Computed values

r2SCAN predicts that an O atom (bonded to 2 In and 2 Zn; 2.63 Å from the defect) at an O vacancy (charge 0; the missing O was bonded to 1 In and 3 Zn; nearest metals Zn at 1.5 Å, Zn at 1.5 Å, In at 2.1 Å, Zn at 2.5 Å and Zn at 3.0 Å) in amorphous In-Zn mixed oxide with a molar In-to-Zn ratio of 1:3 (remark: not checked against measurements; a learned potential made the glass; it may ionize in a larger cell; with the core hole its sign may differ) has an initial-state O 1s core-level binding energy shift relative to the O average in the defect-free film of -0.01 eV and an initial-state ΔBE(O 1s) vs. the same atom without the defect of 0.15 eV.
r2SCAN gives an O atom (bonded to 2 In, 1 Ga and 1 Zn; to 2 In and 1 Zn without the defect; 3.67 Å from the defect) at interstitial H (charge -1; as H on metal; nearest metals Zn at 1.5 Å, Zn at 1.8 Å, Zn at 1.9 Å, Zn at 2.9 Å and Zn at 3.4 Å) in amorphous multicomponent oxide with In, Ga and Zn cations in a mole ratio of 2:1:3 (remark: not checked against measurements; a learned potential made the glass; usually not the lowest form at this charge; includes a lasting rearrangement of the glass; without the cell's charged background, about 0.2 eV higher per unit of positive charge; with the core hole its sign may differ) an initial-state O 1s core-level binding energy shift relative to the O average in the defect-free film of -0.55 eV and an initial-state ΔBE(O 1s) vs. the same atom without the defect of -0.57 eV.
r2SCAN gives an O atom (bonded to 2 In, 1 Ga and 1 Zn; 2.57 Å from the defect) at an O vacancy with one H 2.7 Å away (charge -1; as H on metal; the missing O was bonded to 1 In and 2 Zn; the metals nearest to the vacant site are Zn at 1.2 Å, Zn at 1.8 Å, In at 2.3 Å, Ga at 2.9 Å and Ga at 2.9 Å) in InGaZnO4 (amorphous) (remark: not checked against measurements; a learned potential made the glass; metals trap two of the electrons, and in HSE06 such forms are almost never as stable as charge +1; without the cell's charged background, about 0.2 eV higher per unit of positive charge; with the core hole its sign may differ) an initial-state O 1s core-level binding energy shift relative to the O average in the defect-free film of 0.23 eV and an initial-state ΔBE(O 1s) vs. the same atom without the defect of -0.18 eV.
r2SCAN gives an O atom (bonded to 2 In and 1 Zn; to 2 In and 2 Zn without the defect; 3.45 Å from the defect) at interstitial H (charge -1; as H on metal; nearest metals In at 2.0 Å, In at 2.1 Å, In at 2.8 Å, In at 3.0 Å and Zn at 3.0 Å) in amorphous In-Zn oxide (In:Zn = 2:1) (remark: not checked against measurements; a learned potential made the glass; usually not the lowest form at this charge; includes a lasting rearrangement of the glass; without the cell's charged background, about 0.2 eV higher per unit of positive charge; with the core hole its sign may differ) an initial-state O 1s core-level binding energy shift relative to the O average in the defect-free film of -0.14 eV and an initial-state ΔBE(O 1s) vs. the same atom without the defect of -0.28 eV.
r2SCAN predicts that an O atom (bonded to 2 In and 1 Zn; 2.89 Å from the defect) at interstitial H (charge -1; as a hydroxyl; nearest metals In at 2.6 Å, In at 2.6 Å, In at 2.7 Å, Zn at 2.9 Å and In at 2.9 Å) in amorphous In-Zn mixed oxide with a molar In-to-Zn ratio of 5:1 (remark: not checked against measurements; a learned potential made the glass; it may ionize in a larger cell; metals trap two of the electrons, and in HSE06 such forms are almost never as stable as charge +1; includes a lasting rearrangement of the glass; without the cell's charged background, about 0.2 eV higher per unit of positive charge; with the core hole its sign may differ) has an initial-state O 1s core-level binding energy shift relative to the O average in the defect-free film of -0.79 eV and an initial-state ΔBE(O 1s) vs. the same atom without the defect of -0.30 eV.
r2SCAN predicts that an O atom (bonded to 1 Ga and 2 Zn; 3.33 Å from the defect) at an O vacancy holding one H (charge -1; as H on metal; the missing O was bonded to 2 Ga and 1 Zn; nearest metals Ga at 1.4 Å, Ga at 2.0 Å, Zn at 2.0 Å, Ga at 3.3 Å and Ga at 3.5 Å) in amorphous Ga-Zn mixed oxide with a molar Ga-to-Zn ratio of 1:1 (remark: not checked against measurements; a learned potential made the glass; metals trap two of the electrons; includes a lasting rearrangement of the glass; without the cell's charged background, about 0.2 eV higher per unit of positive charge; with the core hole its sign may differ) has an initial-state O 1s core-level binding energy shift relative to the O average in the defect-free film of -0.30 eV and an initial-state ΔBE(O 1s) vs. the same atom without the defect of -0.17 eV.
r2SCAN gives an O atom (bonded to 4 Zn; 3.28 Å from the defect) at interstitial H (charge -1; as H on metal; nearest metals Zn at 1.7 Å, Ga at 1.8 Å, Zn at 2.2 Å, Zn at 3.0 Å and Zn at 3.1 Å) in amorphous Ga-Zn mixed oxide with a molar Ga-to-Zn ratio of 1:5 (remark: not checked against measurements; a learned potential made the glass; usually not the lowest form at this charge; without the cell's charged background, about 0.2 eV higher per unit of positive charge; with the core hole its sign may differ) an initial-state O 1s core-level binding energy shift relative to the O average in the defect-free film of -0.07 eV and an initial-state ΔBE(O 1s) vs. the same atom without the defect of 0.00 eV.
r2SCAN predicts that an O atom (bonded to 1 In and 2 Ga; 2.62 Å from the defect) at interstitial H (charge +1; as a hydroxyl; nearest metals Ga at 2.4 Å, Ga at 2.5 Å, In at 2.6 Å, In at 2.6 Å and In at 2.7 Å) in amorphous In-Ga mixed oxide with a molar In-to-Ga ratio of 1:1 (remark: not checked against measurements; a learned potential made the glass; without the cell's charged background, about 0.2 eV higher per unit of positive charge; with the core hole its sign may differ) has an initial-state O 1s core-level binding energy shift relative to the O average in the defect-free film of 0.13 eV and an initial-state ΔBE(O 1s) vs. the same atom without the defect of 0.02 eV.
r2SCAN gives an O atom (bonded to 3 Ga; 3.62 Å from the defect) at an O vacancy (charge 0; the missing O was bonded to 1 Ga and 2 Zn; nearest metals Ga at 1.5 Å, Zn at 1.6 Å, Zn at 2.5 Å, Ga at 3.2 Å and Ga at 3.5 Å) in amorphous Ga-Zn mixed oxide with a molar Ga-to-Zn ratio of 5:1 (remark: not checked against measurements; a learned potential made the glass; with the core hole its sign may differ) an initial-state O 1s core-level binding energy shift relative to the O average in the defect-free film of -0.15 eV and an initial-state ΔBE(O 1s) vs. the same atom without the defect of -0.02 eV.
r2SCAN predicts that an O atom (bonded to 2 In, 1 Ga and 1 Zn; 3.41 Å from the defect) at interstitial H (charge +1; as a hydroxyl; nearest metals Ga at 2.4 Å, In at 2.6 Å, Ga at 2.7 Å, Ga at 3.1 Å and Ga at 3.2 Å) in amorphous In-Ga-Zn oxide (In:Ga:Zn = 3:2:1) (remark: not checked against measurements; a learned potential made the glass; includes a lasting rearrangement of the glass; without the cell's charged background, about 0.2 eV higher per unit of positive charge; with the core hole its sign may differ) has an initial-state O 1s core-level binding energy shift relative to the O average in the defect-free film of -0.04 eV and an initial-state ΔBE(O 1s) vs. the same atom without the defect of -0.03 eV.
r2SCAN predicts that an O atom (bonded to 2 In and 1 Ga; to 2 In and 2 Ga without the defect; 2.94 Å from the defect) at interstitial H (charge -1; as a hydroxyl; nearest metals Ga at 2.5 Å, In at 2.7 Å, Ga at 2.7 Å, In at 2.9 Å and Ga at 3.1 Å) in amorphous In-Ga-Zn oxide (In:Ga:Zn = 3:1:1) (remark: not checked against measurements; a learned potential made the glass; it may ionize in a larger cell; metals trap two of the electrons, and in HSE06 such forms are almost never as stable as charge +1; includes a lasting rearrangement of the glass; without the cell's charged background, about 0.2 eV higher per unit of positive charge; with the core hole its sign may differ) has an initial-state O 1s core-level binding energy shift relative to the O average in the defect-free film of 0.06 eV and an initial-state ΔBE(O 1s) vs. the same atom without the defect of -0.64 eV.
r2SCAN gives an O atom (bonded to 4 In; 3.44 Å from the defect) at interstitial H (charge -1; as a hydroxyl; nearest metals In at 2.5 Å, In at 2.6 Å, In at 2.8 Å, In at 2.9 Å and In at 3.3 Å) in amorphous In2O3 (remark: not checked against measurements; a learned potential made the glass; it may ionize in a larger cell; metals trap two of the electrons, and in HSE06 such forms are almost never as stable as charge +1; without the cell's charged background, about 0.2 eV higher per unit of positive charge; with the core hole its sign may differ) an initial-state O 1s core-level binding energy shift relative to the O average in the defect-free film of -0.40 eV and an initial-state ΔBE(O 1s) vs. the same atom without the defect of -0.14 eV.